When a Sn(Si)-B(Si) pair in quartz (silica) (space group P3₂21, no. 154) (charge -1, atom: B with 4 O at 1.46 to 1.48 Å, part of the defect) is calculated with r2SCAN meta-GGA, the B Bader charge q (ground state) is 2.41 e. We ran r²SCAN on r²SCAN+rVV10 geometries on a B atom (bonded to 3 C, and to O of the surface) of intact adsorbed BMe3 on Al₂O₃ (amorphous, 7.2 surface OH per nm²) (at a coverage of 0.90/nm²) (remark: one small patch, and a learned potential made the glass; the surface is metastable, as it has a lower form) and found that its ground-state QTAIM charge of B is 2.03 e, its q_Bader(B) with the core hole (hole charge included) is 0.42 e and its increase in the adsorbate's Bader electron population with the core hole (an overestimate of the charge transfer) is 0.32. We ran r2SCAN meta-GGA on a Hᵢ center in c-boron nitride (charge +1, atom: B with 1 H at 1.40 Å and 3 N at 1.46 to 1.51 Å, 1.4 Å from the defect) and found that its B Bader charge q (ground state) is 2.18 e and its Bader charge difference Δq of B (defective minus pristine crystal) is -0.01 e. We ran r²SCAN (VASP) on B_C at the (0001) double Shockley stacking fault (2SSF) of type (6,2) in silicon carbide (space group P6₃mc, no. 186) (4H, Zhdanov sequence towards the Si face, q = -1) and found that its boron Bader net charge at the nearest site to the fault plane is -2.6 e, its d_min(B–Si) at the site closest to the fault plane is 1.904 Å, its B off-site displacement (site nearest the fault plane) is 0.00 Å, its QTAIM charge of B at a site remote from the fault is -2.6 e, its distance from B to its nearest Si neighbor in the bulk-like region far from the fault is 1.905 Å and its off-center displacement of B far from the fault is 0.01 Å.